a free-standing (110) film of 4 cation layers cut from α-PbO2-type (Pbcn) TiO2, indexed on a 4.5 × 5.5 × 4.9 Å cell, with 3 H2O taken up on each face per 35 Å² cell / PBEsol on r2SCAN+rVV10 geometries (remark: not checked against measurements; these methods wrongly put other TiO2 phases below rutile) / energy relative to bulk rutile (P42/mnm) and isolated H2O at 0 K -146.0 meV per cation / energy of the bulk counterpart above bulk rutile (P42/mnm) -23.0 meV per cation